Calculated properties

Formula  Case  Method  Remark  ΔE of reaction with adsorbates at infinite separation [eV]
the reaction CHC* → CH* + C* on Si-terminated C49-TiSi2(021) (axes a < c < b)  -  rev-vdW-DF2  not checked against measurements  -0.67
elementary step CH3NC(CH3)(O)NCH3* → Me-amd* + O* on Rh(111) (Me-amd = N,N'-dimethylacetamidinate)  Me-amd: N,N'-dimethylacetamidinate  r2SCAN+rVV10//rev-vdW-DF2  not checked against measurements; the slab's lower magnetic state isn't used  -0.98